Calculated properties

Crystal & Space group & Case & Method & Remark & Result \\
\hline
GaAs & - & Re-for-Ga substitution, net spin 1 μB at charge +1 and 0 μB at charge 0 & HSE & - & (+1/0) level relative to the valence band maximum 0.27 eV; (+1/0) level's depth below the conduction band minimum 1.08 eV \\
gaseous CuEt⁺ & - & doublet, cation of: ethylcopper & ωB97X-D3(BJ) & - & ZPE 1.694 eV; harmonic frequency of the softest vibrational mode 110 cm⁻¹; max. harmonic vib. freq. 3181 cm⁻¹ \\
β-Si3N4 & P63/m & In on Si's site, with the pure elements as reservoirs & rev-vdW-DF2 with HSE06 band edges & not converged with the cell's size; not checked against measurements & E_form (E_F at midgap) 4.18 eV; lowest-formation-energy charge state at midgap -1 e \\
H-terminated Si0.5Ge0.5(100)-(2×1) (one H per dimer atom) & - & SiH4 adsorbed, 1.22 nm² cell & HSE06-D3(BJ)//r²SCAN+rVV10 & not checked against measurements; one random arrangement of the alloy & ΔE_ads for the molecularly adsorbed state (negative = stable) -0.31 eV \\
2H-WS2 & P63/mmc & Er on W's site, with the pure elements as reservoirs & rev-vdW-DF2 with HSE06 band edges & the guest's 4f shell is frozen; not checked against measurements & E_form (E_F at midgap) 0.03 eV; lowest-formation-energy charge state at midgap -1 e \\
PH3/δ-Ni2Si(100) (Ni-terminated, axes b < a < c) & - & - & detailed balance with unit sticking on rev-vdW-DF2 & this method missed its lab check on binding energies & log10 of the rate constant for desorption in s⁻¹ at 200 °C 0.1; log10 of the rate constant for desorption in s⁻¹ at 300 °C 2.7; log10 of the rate constant for desorption in s⁻¹ at 400 °C 4.5 \\
isolated neutral V–Tc diatomic system & - & lowest electronic state found, positive if the Tc end is positive & scalar-relativistic r²SCAN & - & μ at 0.6 Å separation -1.26 D; μ at 0.7 Å separation -1.76 D; μ at 0.8 Å separation -1.71 D; μ at 0.9 Å separation -2.03 D; μ at 1 Å separation -2.20 D; μ at 1.1 Å separation -2.06 D \\
CO on an initially clean (10-10) surface of AlN & - & coverage 1.08 per nm², intact & rev-vdW-DF2//r²SCAN+rVV10 & not checked against measurements & adsorbate binding energy E_b (more negative = stronger binding) -0.85 eV \\
polar orthorhombic (Pca2_1) HfO2, Si on 6.25% of cation sites, uncompensated O vacancies on 1.56% of O sites & - & stress-free, one quasi-random Hf30Si2O63 cell, single domain, axis 1 the long one and 3 along the polarization as counted from fluorite & r²SCAN & not checked against measurements & C11 306 GPa; C22 390 GPa; C33 380 GPa; C23 135 GPa; C13 84 GPa; C12 125 GPa \\
splitting of Ga(OH)2(H2O)-OGa(OH)2(H2O) (model cluster for Ga2O3) at its Ga–O bond by aqueous HF with two etchant molecules taking part & - & 3 further explicit waters, etchant at 1 mol/L, its parts already together, a path on which the metal first binds the new group & PBE0-D3(BJ)/SMD//B3LYP-D4 & this method missed its lab check; includes the metal's uptake of water; the metal may hold too few waters; forms with a further bridge, which can be much lower, were left out & free energy of the pre-reaction complex with respect to the isolated reactants at 25 °C -16.2 kJ mol⁻¹; relative Gibbs energy of TS1 (Ga-F formation, 25 °C, separated reactants taken as zero) 0.5 kJ mol⁻¹; Gibbs free energy of the first intermediate (bond intact, new non-water ligand on the metal) relative to the separated reactants at 25 °C -34.5 kJ mol⁻¹; G_rel(TS2) at 25 °C (Ga–F bond making, isolated reactants = 0) -0.8 kJ mol⁻¹; second-intermediate free energy referenced to the free reactants (bond not yet broken, entering group other than water bonded to the metal, 25 °C) -55.4 kJ mol⁻¹; relative Gibbs energy of TS3 (Ga-O scission, 25 °C, separated reactants = 0) -13.3 kJ mol⁻¹ \\
gaseous ZnMeEt & - & name: ethyl(methyl)zinc & ωB97M-V//ωB97X-D3(BJ) & - & contribution of carbon 2p atomic orbitals to the molecular orbital that loses an electron on vertical ionization 81 %; contribution of hydrogen 1s atomic orbitals to the molecular orbital that loses an electron on vertical ionization 8 %; contribution of carbon 2s atomic orbitals to the molecular orbital that loses an electron on vertical ionization 5 %; residual weight of the vertically ionized orbital after projecting out the occupied free-atom shells 4 %; √⟨r²⟩ of the orbital emptied upon vertical ionization 2.1 Å \\
low-density SiO2 glass & - & one H2 molecule, at one cell's bottleneck, in a ring of 10 Si and 10 O atoms, centred 2.84 Å from the nearest atom of the undisturbed glass, closest contact H to O 2.56 Å & PBE0-D3(BJ) on r²SCAN+rVV10 geometries & not checked against measurements; the glass is a bond-switching model; the top is approximate, as no saddle converged & permeation energy barrier ΔE_perm (top of the easiest pathway through the glass, with the free gas as zero) -0.09 eV; activation energy for diffusion, from the most stable site to the top of the easiest path through the glass 0.02 eV \\
oxidative addition RhCl(PF3)2(g) + SiH2Cl2(g) → RhH(SiHCl2)Cl(PF3)2(g) & - & - & ωB97M-V//ωB97X-D3(BJ) & this method missed its lab check on transition metals' reaction enthalpies & reaction enthalpy ΔH_r (298 K) -99.9 kJ mol⁻¹; ΔG_rxn (100 °C, 1 bar) -34.9 kJ mol⁻¹; ΔG_rxn (200 °C, 1 bar) -16.6 kJ mol⁻¹; ΔG_rxn (300 °C, 1 bar) 1.5 kJ mol⁻¹; ΔG_rxn (400 °C, 1 bar) 19.6 kJ mol⁻¹ \\
H_O (one H on an O site) in amorphous In-Ga-Zn oxide with In:Ga:Zn = 2:1:1 & - & charge -1, with H bonded to In at 1.78 Å, Zn at 1.88 Å, and 2.52 Å from the nearest O & r²SCAN & a learned potential made the glass; this method's wavenumbers just missed their lab check & highest-frequency H vibrational mode (harmonic) 1551 cm⁻¹; QTAIM charge of H -0.43 e \\
reaction Ru(C2H5)Cp(CO)2* + O* → Ru(CH3CH)Cp(CO)2* + OH* on Ru(0001) precovered with 7.5 O per nm² & - & 1.59 nm² cell & harmonic transition-state theory on r²SCAN+rVV10//rev-vdW-DF2 & the same calculation in rev-vdW-DF2 missed its lab check on clean surfaces' barriers; an adsorbed state may be short-lived; may be too fast, as any rise to the separated fragments isn't counted & log10(k_f/s⁻¹) at 200 °C, per site at unit coverages 2.1; log10(k_f/s⁻¹) at 300 °C, per site at unit coverages 3.9; log10(k_f/s⁻¹) at 400 °C, per site at unit coverages 5.3 \\
*CH3C(CH2)CH2 → *CH3C(CH)CH2 + *H on Al3Ta(110) (Al-terminated) & - & - & harmonic transition-state theory on optB88-vdW//rev-vdW-DF2 & the same calculation in rev-vdW-DF2 missed its lab check on barriers & log10(k_f/s⁻¹) at 200 °C -0.7; log10(k_f/s⁻¹) at 300 °C 1.7; log10(k_f/s⁻¹) at 400 °C 3.5 \\
interstitial H in amorphous In-Zn-O with an In/Zn atomic ratio of 1/3 & - & charge -1, as a hydroxyl whose O is bonded to Zn at 1.99 Å, In at 2.22 Å, Zn at 2.42 Å, with the next O 1.75 Å from H & r²SCAN & a learned potential made the glass; this method's wavenumbers just missed their lab check & harmonic O–H stretch wavenumber 3433 cm⁻¹; O–H distance 0.978 Å; QTAIM charge of H 0.59 e \\
the gas-phase dissociation CBr3I⁻ → CBr2I⁻ + Br & - & - & ωB97M-V//ωB97X-D3(BJ) & not checked against measurements & E_diss at 0 K 1.69 eV \\
the gas-phase ion-pair formation e⁻ + Al(MeCp) → Al⁺ + MeCp⁻ + e⁻ & - & - & r²SCAN-D4//ωB97X-D3(BJ) & not checked against measurements & E_th (thermochemical, 0 K) 8.45 eV \\
solid Hf(C11H19NSi)Cl2 (C11H19NSi has SMILES CC(C)(C)[N-][Si](C)(C)c1ccc[cH-]1) & - & molecular crystal, space group P-1, 2 formula units per primitive cell, hypothetical packing copied from the Ti analogue, an ordered model of a disordered crystal & r²SCAN-D4//rev-vdW-DF2 & the same calculation in rev-vdW-DF2 missed its lab check on differences between like compounds & sublimation energy at 0 K without ZPE 88.9 kJ mol⁻¹; estimated sublimation enthalpy ΔH_sub at 298 K (static ΔE_sub − 2RT) 83.9 kJ mol⁻¹; D4 dispersion contribution to the static sublimation energy 58.4 kJ mol⁻¹ \\
Si at the Σ3 (112)[1-10] symmetric tilt grain boundary in fcc Cu & - & substituting on the most open Cu site, one solute atom per 0.63 nm² & r²SCAN & this method missed its lab check & solute segregation energy, referenced to a substitutional site in bulk Cu (negative values favour segregation) 0.05 eV \\
4H-SiC (11-20) surface with the remaining sites H-covered & - & reaction CH3* → CH2* + H* (decomposition of an adsorbed fragment; the group's H moves to a surface C atom that is bonded to its site) at two bonded surface atoms (Si-CH3 and bare C), 1.07 nm² cell & transition-state theory on RPBE//r²SCAN+rVV10 & r2SCAN+rVV10 missed its lab check on barriers & base-10 logarithm of the barrier-crossing rate constant in s⁻¹ at 1100 °C 6.7; base-10 logarithm of the barrier-crossing rate constant in s⁻¹ at 1350 °C 7.7; base-10 logarithm of the barrier-crossing rate constant in s⁻¹ at 1600 °C 8.5 \\
tetragonal (P42/nmc) ZrO2 with N on 1.56% of the anion sites and F on 1.56% of the anion sites & - & stress-free, Zr32O62NF cell & GGA-PBEsol & not checked against measurements & mean high-frequency relative permittivity 5.60 \\
amorphous Ga2O3 (a-Ga2O3) & - & O atom (bonded to 3 Ga at 1.86 to 1.97 Å), defect-free, quenched sample 3 & r²SCAN with semicore states & such values missed their lab check; a learned potential made the glass & nuclear quadrupole coupling constant C_Q of ¹⁷O 5.95 MHz \\
N in place of one Ta atom 3.3 Å below the N-terminated ε-TaN(10-11) surface & - & N relaxes off the site & rev-vdW-DF2 & - & N z-coordinate relative to the top atoms of the clean slab (positive towards vacuum) -2.62 Å; off-center displacement of N 1.73 Å; N–Ta NN distance 1.84 Å; AIM atomic charge q_N -1.17 e; greatest distance moved by a host atom 0.33 Å \\
gas-phase dissociative ionization e⁻ + HfCl3(OiPr) → HfCl2(OiPr) + Cl⁺ + 2 e⁻ & - & - & B2GP-PLYP-D3(BJ)//ωB97X-D3(BJ) & not checked against measurements & E_th (thermochemical, 0 K) 18.23 eV \\
adsorbate-free Co(0001) surface & - & ordered monolayer of the phosphonic acid C11H25O4P (R-PO(OH)2 → RPO3H* + ½ H2, R = 11-hydroxyundecyl) & rev-vdW-DF2 & not checked against measurements; a small difference, which magnifies errors & reaction energy ΔE_r per molecule inserted into the monolayer (from 3.17 to 3.81 molecules/nm², negative if downhill) -2.6 eV; reaction energy ΔE_r per molecule inserted into the monolayer (from 3.81 to 4.76 molecules/nm², negative if downhill) -3.0 eV \\
D022 Al3Nb & - & D022 structure & r²SCAN & not checked against measurements & combined area of the spin-up and spin-down Fermi surfaces 3.94 Å⁻²; average Fermi velocity 4.25 ×10⁵ m/s; Fermi-level DOS per atom 0.143 states/(eV atom) \\
precomplex for the vapor-phase conversion of MoCl5 and SiF(OH)(OSiH3)2 into Mo(OSiF(OSiH3)2)Cl4 and HCl & - & doublet; second reactant: a molecular model of a silanol beside a fluoride; surface modeled: silica & PBE0-D3(BJ)//ωB97X-D3(BJ) & not checked against measurements & ΔH(298 K) relative to separated reactants -63.3 kJ mol⁻¹ \\
aqueous Si–N cleavage in a silicon nitride cluster model (ring SiF2NH(SiH2NH)2, site SiF2-NH, etching species HF2⁻) & - & 3 further explicit waters, etchant at 1 mol/L, associative path & ωB97M-V/SMD//B3LYP-D4 & this method missed its lab check; the change with temperature is unreliable; ωB97M-V's Si-N barriers are far below those from measured etch rates & activation free energy at 80 °C (largest rise from the reactants or any earlier minimum) 70.3 kJ mol⁻¹; log₁₀(k_TST/s⁻¹) per bond (80 °C, [etchant] = 1 M) 2.5 \\
unimolecular decomposition of SeO2Cl2(g) to SeOCl2(g) and O(g) & - & - & B2GP-PLYP-D3(BJ)//ωB97X-D3(BJ) & not checked against measurements & BDE at 0 K 2.13 eV \\
gas-phase ion-pair formation e⁻ + BMe(NMe2)2 → B(NMe2)2⁺ + CH3⁻ + e⁻ & - & - & B2GP-PLYP-D3(BJ)//ωB97X-D3(BJ) & not checked against measurements & E_th (thermochemical, 0 K) 9.07 eV \\